{"compound": "a-SiO₂ (4.1 OH/nm²)", "system": "band of the O-H stretch of hydrogen-bonded OH bonded to Si (the higher in wavenumber of 2 such; one mode per cell) at the reacting site before the step O-H* + O-Hf(OH)3* → (O)2Hf(OH)2* + H2O (earlier: HfCl4 binds at O-H and loses Cl as HCl, then H2O replaces the grafted group's Cl with OH, releasing HCl (three times)), cell area 1.5 nm²", "method": "PBEsol", "remark": "not checked against measurements; one small patch, and a learned potential made the glass; rough, from few k-points", "sum of the two in-plane components of the infrared intensity per cell [km/mol]": 1300}